Calculated properties

| Compound | Symmetry | Case | Theory | Remark | IP [eV] |
|---|---|---|---|---|---|
| BrOPu | P4/nmm | (100) slab, t_film = 4.0 Å | PBEsol+U | - | 5.4 |
| O4PtSn | - | V_Sn^{0} in a sheet, 36-site supercell | PBEsol | doubtful | 7.3 |
| BaMgGe | P213 | (110) surface, 10.2 Å film | HSE06 | - | 2.6 |
| LaO3Sc | P-6m2 | (11-20) slab, t_film = 11.9 Å | r2SCAN | - | 5.1 |
| Tl2CO3 | C2/m | (001) surface, 12.8 Å film | LDA | - | 5.8 |
| F2HTl | - | (100)-oriented film, around 9 Å in thickness, indices relative to the ordered structure's axes | sX-LDA | - | 7.6 |
| BiClF2 | Cmcm | (001) slab, t_film = 10.8 Å | PBEsol | - | 7.9 |
| Al2Ga3InN6 | C2 | (100) slab, t_film = 9.6 Å | HISS+SOC | - | 6.9 |
| orthorhombic FeLuO3 | Pnma | (100) slab, t_film = 11.0 Å | HSE06 | - | 6.0 |
| GaO3Si | P-31m | (11-20) slab, t_film = 9.4 Å | MS-B86bl | - | 7.3 |
| ClEuF | P4/nmm | (100) slab, t_film = 6.0 Å | PBEsol | - | 2.4 |
| InN3Sc2 | C2/c | (010) slab, t_film = 14.4 Å | GAM | - | 4.1 |
| RbNbCl6 | R-3m | (11-20) surface, 4.8 Å film | PBEsol | - | 7.5 |
| MgS3SeZn3 | P3m1 | (11-20) slab, t_film = 5.8 Å | LDA | - | 6.3 |
| K2MgSnTe4 | I-42m | (100) slab, t_film = 12.8 Å | r2SCAN | - | 5.7 |
| As2In2ORb2 | C2/m | (010) slab, t_film = 8.6 Å | PBEsol | - | 4.0 |
| Sc2S3 | Fddd | (001) surface, 21.8 Å film | MS0 | - | 5.8 |
| LiSrBi | Pnma | (100) surface, 4.0 Å film | MVS | - | 2.8 |
| IrKS2 | - | (11-20)-oriented film, around 11 Å in thickness, indices relative to the ordered structure's axes | PBEsol | - | 3.4 |
| HfS2Se2Ti | C2/m | freestanding sheet, 4 ML | r2SCAN | - | 5.8 |
| ordered Si0.5Ge0.25Sn0.25 | Fmm2 | (010) slab, 14.5 Å film with H-terminated surfaces | EV93 | - | 4.1 |
| F2O4Pb2Se | C2/c | (110) slab, t_film = 8.7 Å | LDA | - | 6.2 |
| CdMgSSe | P4/mmm | (110) slab, t_film = 8.2 Å | HISS | doubtful: this k-mesh is coarse for a metal | 5.5 |
| SnGeSSe3 | P21/m | sheet, 1 layer | rVV10 | - | 6.0 |